Calculated properties

GGA-PBEsol gives Ti2FePdSb2 (space group I-42d) (at 2.5 GPa) a cell volume per atom of 18 Å³/atom.

GGA-PBEsol predicts that V5Se2S2 (space group #12) (under biaxial strain of +3.6% in the (001) plane) has a cell volume per atom of 15 Å³/atom.